Calculated properties

We ran r2SCAN on HSE06 geometries on Au<sub>Si</sub> in zinc-blende SiC (3C polytype, charge 0, spin 3/2, about Td symmetry, nucleus: C with 4 Si at 1.88 to 1.89 Å, 4.78 Å from the atom with the most spin, mean of 12 alike) (remark: in a test radical the isotropic part was over 25% off the all-electron value) and found that its carbon-13 contact hyperfine coupling is 6.25 MHz and its ¹³C anisotropic hyperfine parameter b (A∥ = a + 2b) is 1.40 MHz.
When Sc on C's site in C in Fd-3m (charge 0, spin 1/2, about Cs symmetry, nucleus: C with 4 C at 1.52 to 1.54 Å, 3.63 Å from the atom with the most spin, mean of 2 alike) is calculated with PBEsol on HSE06 geometries, the carbon-13 contact hyperfine coupling is 7.03 MHz, the ¹³C anisotropic hyperfine parameter b (A∥ = a + 2b) is 1.14 MHz and the net unpaired spin inside the atomic Voronoi polyhedron is 0.008 electrons.